Simulation summary

[DFT (r2SCAN)] Al2 Cr3 Fe1 [P4mm]: elastic shear modulus = 100 GPa, modulus of elasticity = 236 GPa, Poisson's ratio = 0.18, D_calc = 5.61 g/cm^3, bulk modulus = 122 GPa, universal anisotropy = 0.47
[r²SCAN+rVV10] Cs2BaSnO4 [I-4]: d_NN(Sn–O) = 1.97 Å, d_NN(Ba–O) = 2.51 Å, d_NN(Cs–O) = 2.91 Å